Calculated properties

polar o-phase (Pca21) Hf0.5Zr0.5O2 (101) film with 8 layers of metal ions and vacuum on both sides, polar axis c, Hf and Zr in alternate planes, with 1 HF taken up on each face per 37 Å² cell
functional: r2SCAN+rVV10
remark: not checked against measurements; it may have no barrier to the lower form; only metastable
eff. coordination no., cation layer 1 from the positive-polarization side: 5.8
eff. coordination no., cation layer 2 from the positive-polarization side: 6.3
eff. coordination no., cation layer 3 from the positive-polarization side: 6.6
eff. coordination no., cation layer 4 from the positive-polarization side: 6.5
eff. coordination no., cation layer 5 from the positive-polarization side: 6.3
eff. coordination no., cation layer 6 from the positive-polarization side: 6.5